(V_N + H) near the interface of Al0.25Ga0.75N(0001) with overlying Al2O3, interface 1 (Al2O3 on Ga-polar Al0.25Ga0.75N(0001)), 1.5 Å into the Al0.25Ga0.75N | HSE06 (remark: one site in one model; the defect moves or rebonds away from this site; includes a wider rearrangement of the stack; not checked against measurements) | binding energy (bound if positive) versus interstitial H at a depth of 5.0 Å in Al0.25Ga0.75N, Fermi energy at the CBM of Al0.25Ga0.75N 1.24 eV